Calculated properties

| compound | symmetry | functional | elastic constant (C46) [GPa] |
|---|---|---|---|
| InSbS | #8 | r2SCAN+rVV10 and r2SCAN | 7.4 |